Calculated properties

Formula; Symmetry; Case; Functional; Result
rhombohedral Al1 F6 Sb1; R-3; -; GW (G₀W₀@HSE06); theoretical smallest direct gap 8.063 eV
monoclinic Al1 Ir3 Pd3 Pt1; C2/c; -; r2SCAN; elastic Debye temperature 346.8 K
trigonal Ag2 Ce1 N2; P-3m1; +2.4% biaxial strain in (0001), no Poisson relaxation; r2SCAN; "mean distance to the nearest neighbour 2.453 Å; shortest distance from N to its first shell of neighbours 2.434 Å; longest distance from N to its first shell of neighbours 2.481 Å"
Ta5W4Mo; P4/mmm; -3% uniaxial strain along [110]; HSE06; volume 16.6 Å³/atom